DFT results

We ran DFT (PBEsol) on ordered In0.75Ga0.25P0.25As0.75 (space group Cm, #8) ((001) biaxial strain, ε = +1%) and found that its strain energy is 1.393 meV per atom and its mean in-plane stress (negative in compression) is 0.970 GPa.